DFT results

[BEEF-vdW] BaBiAsO6 (space group No. 149): average electron effective mass = 0.50 m₀
[mBJ] Mg8Te7O (space group No. 156): average electron effective mass = 0.30 m₀
[LDA] Sn4S5Se3 (space group P3m1): average electron effective mass = 0.30 m₀
[PBEsol] Cs3Rb2AuSb2 (space group No. 166): average electron effective mass = 0.20 m₀
[LDA] half-Heusler NbIrGe (space group No. 216): average electron effective mass = 0.21 m₀
[PBEsol] AlB4N3P2 (space group Imm2): average electron effective mass = 0.36 m₀
[r2SCAN+rVV10] Pb2AlTaO6 (space group Fm-3m): average electron effective mass = 0.28 m₀
[vdW-DF3-opt2] CsLi2RhCl6 (space group No. 148): average electron effective mass = 2.48 m₀
[OFR2] Cs2AgRhH6 (space group No. 164) (remark: doubtful): average electron effective mass = 1.38 m₀
[r²SCAN] Cd5HgTe6 (space group No. 157): average electron effective mass = 0.08 m₀
[WC] PbHg2TeSSe (space group P21): average electron effective mass = 0.30 m₀
[r²SCAN] LaAlTe2 (space group No. 6): average electron effective mass = 0.42 m₀
[PBEsol] Li4HgSb2 (space group R-3m): average electron effective mass = 0.35 m₀
[r2SCAN+D3(BJ)] Mg4SiGeO8 (space group No. 156): average electron effective mass = 0.43 m₀
[PBEsol] Ba2AuP (space group No. 166): average electron effective mass = 0.25 m₀
[r²SCAN] YInCO (space group No. 166): average electron effective mass = 0.26 m₀
[PBEsol+D3] ZnAlPO (space group No. 29): average electron effective mass = 0.21 m₀
[r²SCAN] Mg2Zr3TiO10 (space group Cm) (remark: doubtful): average electron effective mass = 5.12 m₀
[vdW-DF-cx] LiNaAl2S4 (space group No. 82) (remark: doubtful: it relaxed to a cell whose proportions differ from the given one's by over 8%): average electron effective mass = 0.69 m₀
[r²SCAN] InAlTe3 (space group No. 11): average electron effective mass = 0.54 m₀
[LDA] Al3P2As (space group Imm2) (remark: doubtful): average electron effective mass = 0.31 m₀
[r²SCAN] Mo2SSe2Te (space group Pm) (remark: doubtful): average electron effective mass = 0.65 m₀
[BLYP] Na2ZrF6 (space group P-62m) (remark: doubtful): average electron effective mass = 2.01 m₀
[r2SCAN+D4] Cs2La2ZnCdS6 (space group No. 38): average electron effective mass = 0.40 m₀